{"formula": "amorphous Si₃₆N₂₂C₂₈H₅₄ (SiCN:H, [H] = 39 at.%)", "case": "reaction Si-H + HCl → Si-Cl + H2 of one molecule with one Si-H bond, at one 1.5 Å bond picked as typical, with the attacked Si bonded to 1 H, 1 N and 2 C, and the leaving H to 1 Si", "xc": "PBE0-D3(BJ) on r2SCAN+rVV10 geometries", "remark": "the same calculation in r2SCAN+rVV10 missed its lab check on reaction energies; the glass is a bond-switching model", "energy change on reaction (starting from the free gas and the empty glass, by-product lost to the gas phase, negative if energetically favoured) [eV]": -1.03}
{"formula": "hydroxylated (101) surface of α-cristobalite SiO₂, 4.9 OH nm⁻², all single silanols", "case": "reaction O-Hf(C5H5)(NMe2)2* + H → O-Hf(C5H5)(NMe2)(NMeCH2)* + H2 (hydrogen abstraction by a radical; following O-H* + HfCp(NMe2)3 → O-Hf(C5H5)(NMe2)2* + HNMe2; the grafted Hf is bonded to one O of the surface), 1.63 nm² cell", "xc": "transition-state theory on HSE06-D3(BJ)//r2SCAN+rVV10", "remark": "not checked against measurements", "log10 of the reaction rate per free site in s⁻¹ from the gas at 1 Torr and 100 °C": 5.1, "log10 of the reaction rate per free site in s⁻¹ from the gas at 1 Torr and 200 °C": 5.1, "log10 of the reaction rate per free site in s⁻¹ from the gas at 1 Torr and 300 °C": 5.2, "log10 of the reaction rate per free site in s⁻¹ from the gas at 1 Torr and 400 °C": 5.2}
{"formula": "the gas-phase dissociation HfCl(OH)2 → Hf(OH)2 + Cl", "xc": "B2GP-PLYP-D3(BJ)//ωB97X-D3(BJ)", "remark": "not checked against measurements", "D_0 [eV]": 5.12}
{"formula": "single Co adatom on clean RuAl(110)", "xc": "RPBE", "remark": "the same calculation in r2SCAN+rVV10 missed its lab check on metal adatoms", "adatom adsorption energy E_ads (gas-phase atom as zero, negative if bound) [eV]": -3.444}
{"formula": "amorphous In-Ga-Zn oxide (In:Ga:Zn = 5:1:6)", "case": "O atom (neighbours Zn at 1.90 Å (which has 4 O), Zn at 1.91 Å (4 O), Zn at 1.98 Å (4 O)), defect-free, quenched sample 3", "xc": "r2SCAN ΔSCF", "remark": "not checked against measurements; a learned potential made the glass", "O 1s core-level binding energy shift relative to the O average in the defect-free film [eV]": 0.14}
{"formula": "gaseous TaF(NH2)", "case": "name: amidofluorotantalum", "xc": "binary-encounter-Bethe (BEB) theory on Hartree-Fock orbitals with an ωB97M-V threshold", "remark": "not checked against measurements; Hartree-Fock's electronic state may differ from DFT's; a ground state's spin is unsure", "peak value of the total electron ionisation cross-section Q_ion [Å²]": 8.53, "electron energy at the ionization cross section maximum [eV]": 75}
{"formula": "SiH2I2 adsorbed on Mo(111)", "xc": "detailed balance with unit sticking on r2SCAN+rVV10//rev-vdW-DF2", "remark": "the same calculation in rev-vdW-DF2 missed its lab check on binding energies; some starts fell apart, so it may be short-lived", "log10 of the rate constant for desorption in s⁻¹ at 200 °C": 1.9, "log10 of the rate constant for desorption in s⁻¹ at 300 °C": 4.4, "log10 of the rate constant for desorption in s⁻¹ at 400 °C": 6.0}
{"formula": "bare Pt(111) surface", "case": "one impact of a neutral 6.8 eV Xe atom, incident at 45° from the normal, on a line that passes 0.92 Å from Pt at the top and 1.05 Å from Pt at the top, slab at 0 K", "xc": "r2SCAN molecular dynamics", "remark": "one trajectory, not a mean", "end-of-run kinetic energy of the non-escaping atoms at t = 375 fs [eV]": 1.49, "net potential energy gained by the end of the 375 fs simulation [eV]": 1.32, "dissipated energy E_diss from damping that mimics the surrounding solid (end of run, 375 fs) [eV]": 0.61}
{"formula": "TiF4 adsorbed on bare anatase TiO2(101)", "case": "coverage 0.86 per nm², intact", "xc": "r2SCAN+rVV10", "remark": "not checked against measurements", "E_slab+ads − E_slab − E_ads,free [eV]": -1.59}
{"formula": "N_O defect in a-In-Ga-Zn-O with a cation ratio of In:Ga:Zn = 5:1:3", "case": "at an O site originally bonded to Zn at 1.99 Å, In at 2.05 Å, In at 2.09 Å", "xc": "DD-PBE0", "remark": "a learned potential made the glass; not checked against measurements, and a related check on crystals missed; a single hole may be bound too weakly; one site in one model", "(+/0) CTL below the CBM [eV]": 1.50, "(0/-) CTL below the CBM [eV]": 0.19, "(+/0) CTL above the VBM [eV]": 1.35, "(0/-) CTL above the VBM [eV]": 2.66}
{"formula": "Ge", "case": "iron on a lattice site, net spin 5 μB at charge -1 and 4 μB at charge -2", "xc": "HISS", "remark": "such barriers missed their lab check, and real ones can be far lower", "hole capture barrier E_b (classical, CCD, initial charge state q = -2) [eV]": 1.29, "Marcus-theory energy barrier to hole capture, initial charge -2 [eV]": 1.32}
{"formula": "amorphous In-Ga-Zn oxide (In:Ga:Zn = 1:2:1)", "case": "In atom (bonded to 6 O; 3.76 Å from the defect) at an O vacancy holding one H (charge +1; as H on metal; the missing O was bonded to 3 Ga; nearest metals Ga at 1.9 Å, Ga at 2.3 Å, Ga at 2.3 Å, Zn at 2.5 Å and Ga at 3.4 Å)", "xc": "r2SCAN", "remark": "not checked against measurements; a learned potential made the glass; without the cell's charged background, about 0.2 eV higher per unit of positive charge; with the core hole its sign may differ", "initial-state In 1s core-level shift (CLS) from the mean In binding energy in the defect-free film [eV]": 0.12, "ΔE_B(In 1s, initial state) with respect to the same site in the defect-free cell [eV]": 0.00}